Compound  Space group  Case  Theory  Remark  Result
AlInO₃  R3  +2.25% biaxial strain in (0001), no Poisson relaxation  GLLB-SC  -  effective mass of electrons 0.34 mₑ
FeMo₂  Fmmm  -  DFT (PBE)  doubtful  density of states within about 0.2 eV of the Fermi energy 0.699 states/eV per atom; Fermi-surface average of v_F 5.214 10⁵ m/s
L12 GaFe₃  Pm-3m  uniaxially strained by -2.4% along [001]  DFT (PBE)  -  magnetic moment per atom 1.7 μ_B/atom
MnRb₆O₄  P6₃mc  -  r2SCAN meta-GGA  not the ground state  maximum spin magnetic moment on a single atom 3.677 μ_B
NiCo₂Si₆  I4/mmm  uniaxially strained by +2% along [100]  GFN1-xTB (tight binding)  without LO-TO splitting  highest Γ-point phonon frequency 370 cm⁻¹
YNiC2  Amm2  -  LAK  -  V/N 12 A^3/atom
Zn₃AuMn₄  P4/mmm  uniaxially strained by -1% along [100]  DFT (PBE)  -  computed E_g 0.0 eV
Zr2Nb3C2N3  Cm  +4.5% uniaxial strain along [100]  PET-OMAD-S (machine-learned potential)  -  energy difference ΔE with respect to the unstrained lattice 19.85 meV per atom; σ (uniaxial, tension positive) 12.52 GPa
ZnCdSe₂  P-4m2  biaxially strained by +1% in the (001) plane  MACE-MPA-0 (machine-learned potential)  -  V/N 27 A^3/atom
PbYPI₂  P-6m2  at 6 GPa  MS2  doubtful: the gap is so narrow that the bands may be crossed or inverted  computed E_g 0.0 eV
SnGe  P6₃/mmc  at 4.5 GPa  r2SCAN meta-GGA  doubtful: it includes the strain energy of another functional's geometry  enthalpy referenced to the sphalerite-type structure 142.9 meV per atom
Zr2Cu  I4/mcm  -  MACE-MPA-0 (machine-learned potential)  without LO-TO splitting  highest Γ-point phonon frequency 184 cm⁻¹